Ta3Nb3C5N (space group C2) was studied in r²SCAN (remark: doubtful: it includes the strain energy of another functional's geometry), where its mixing enthalpy with respect to C2 TaNbN2 and C2 TaNbC2 equals -21.41 meV per atom.
A sheet of Sn2S3Se (space group Cm) (1 layer) was studied in PBE0@PBE, where its calculated energy band gap equals 2.5 eV.
Within PBE, the (001) face of orthorhombic NbIrGe (space group #62) (7.5 Å thick film) is found to have a DOS within ~0.2 eV of EF of 0.640 states/eV per atom.
Hf2ZrTiO8 (space group I-4) was studied in r²SCANh, where its calculated energy band gap equals 4.7 eV.
Within PBE, monoclinic Pd3Sb2Se2 (space group #12) is found to have a V/N of 21 Å3/atom.
Within WC, cubic FeIrAl2 (space group #225) (remark: doubtful) is found to have a DOS within ~0.4 eV of EF of 0.606 states/eV per atom.
Within PBEsol, monoclinic Li2AgCu2Cl5 (space group #12) is found to have a me* of 0.35 mₑ.
Pb substituting for Ga (PbGa) (site 3 of 3) in rhombohedral Ga3Al4P7 (space group #160) (site fraction 1/9) was studied in LDA (remark: doubtful), where its M_tot per cell equals 0.237 Bohr magnetons and its max. atomic spin moment ms equals 0.035 Bohr magnetons.
Within PBE, the (010) face of orthorhombic FeCoB (space group #57) (7.5 Å thick film) is found to have a net magnetization of 1.1 μB per atom.
A neutral Bi-on-Te antisite (BiTe) (next to 3 Bi) in rhombohedral MnBi2Te4 (space group #166) (vs. pure elements, 28 atoms/cell) was studied in PBE+D3(BJ), where its defect formation energy equals 0.5 eV.
A (110) film of MnRh (ca. 8 Å thick, outermost manganese exchanged for rhenium) was studied in LDA (VWN), where its DOS within ~0.2 eV of EF equals 1.337 states/eV per atom, its spin polarisation in the vicinity of the Fermi level equals 12.74 % and its max. atomic spin moment ms equals 2.542 Bohr magnetons.
Within PBEsol, the (100) face of orthorhombic Cs2Se3 (space group #36) (12.2 Å thick film) (remark: doubtful: it includes the strain energy of another functional's geometry) is found to have a surface formation energy of 0.2 J/m².
tetragonal Th4O4Se3S (space group #107) was studied in SevenNet-0 (machine-learned potential), where its G_Hill equals 45.35 GPa, its E_VRH equals 119.8 GPa, its highest Γ-point phonon frequency of the simulation cell equals 477.1 cm-1, its mixing enthalpy with respect to P4/nmm ThOSe and P4/nmm ThOS equals 3.145 meV per atom, its νH equals 0.321 and its longitudinal acoustic velocity (polycrystalline average) equals 4.335 km/s.
Within PBEsol, the (110) face of cubic boron phosphide (4.8 Å thick film) is found to have a surface formation energy of 2.2 J/m².
Within PBEsol, Cd substituting for La (CdLa) in hexagonal AuLaO2 (space group #194) (12.5% Cd substitution) is found to have a calculated largest Eg near the Fermi energy of 2.424 eV and a calculated energy gap between occupied and unoccupied states of 0.000 eV.
Sn substituting for Al (SnAl) in fluorite-type platinum dialuminide (space group #225) (site fraction 1/16) was studied in SevenNet-l3i5 (machine-learned potential), where its substitution energy equals 0.5 eV.
Within PBEsol, a neutral Mg-on-Zn antisite in MgHgZnTe3 (space group P3m1) (24-atom cell) is found to have a mean outward displacement of first-shell atoms from the defect site of 0.106 angstrom and a maximum displacement of a host atom from its unrelaxed position of 0.110 angstrom.
As substituting for S (AsS) (site 2 of 3) in trigonal Sn2S3Te (space group #156) (site fraction 1/12) was studied in r²SCAN, where its DOS within ~0.4 eV of EF equals 0.280 states/eV per atom.
Within LDA, Bi substituting for Si (BiSi) in FeB-type titanium monosilicide (space group #62) (6.25% Bi substitution) is found to have a DOS within ~0.4 eV of EF of 0.420 states/eV per atom.
A neutral N vacancy (site 8 of 8) in GeSi5N8 (space group Pm) (28-atom cell) was studied in PBE (remark: doubtful), where its M_tot per cell equals 0.463 Bohr magnetons and its max. atomic spin moment ms equals 0.092 Bohr magnetons.
Sb substituting for Mo (SbMo) in tetragonal MoSiC2 (space group #115) (site fraction 1/8) was studied in PBE, where its lattice parameter along the a axis equals 3.142 angstrom, its c lattice constant equals 4.861 angstrom, its average nearest-neighbor distance at the 4-coordinate dopant site equals 2.191 angstrom and its volumetric strain based on volume per atom equals 1.090 %.
Within r²SCAN, the neutral N self-interstitial (N_{i}) in rhombohedral HfTi3N4 (space group #166) (vs. pure elements, 32 atoms/cell) is found to have a defect formation energy of 4.3 eV.
Within PBEsol, the (001) face of orthorhombic WMo (space group #74) (9.0 Å thick film) (remark: doubtful: it includes the strain energy of another functional's geometry) is found to have a surface formation energy of 3.4 J/m².
rhombohedral ScInAl2O6 (space group #146) was studied in PBEsol, where its static relative permittivity equals 14.